Ag4MgSc (Cmmm)
functional: DFT-r2SCAN
closest Ag–Ag contact distance: 2.87 Å
Mg–Ag nearest-neighbor distance: 2.87 Å
Sc–Ag nearest-neighbor distance: 2.87 Å

CrCu4Se4 (I-42m)
functional: DFT-r2SCAN
Cu–Se nearest-neighbor distance: 2.40 Å
Cr–Se nearest-neighbor distance: 2.42 Å

Ag2InSbSe4 (I-4m2)
functional: DFT-r2SCAN
In–Se nearest-neighbor distance: 2.80 Å
Ag–Se nearest-neighbor distance: 2.83 Å
Sb–Se nearest-neighbor distance: 2.83 Å

CuLaO6SbSr (Pc)
functional: r²SCAN+U
Sb–O nearest-neighbor distance: 1.96 Å
Cu–O nearest-neighbor distance: 1.99 Å
La–O nearest-neighbor distance: 2.39 Å
Sr–O nearest-neighbor distance: 2.46 Å